DFT results

We ran r²SCAN on HSE06 geometries on As on Ga's site next to Te on As's site in zinc-blende GaAs (F-43m) (charge 0, spin 1/2, about C3v symmetry, nucleus: As with 3 Ga at 2.44 to 2.45 Å and 1 As at 2.51 Å, 2.51 Å from the atom with the most spin, mean of 3 alike) and found that its arsenic-75 quadrupolar coupling constant C$_Q$ is 54.3 MHz and its net unpaired spin inside the atomic Voronoi polyhedron is 0.105 electrons.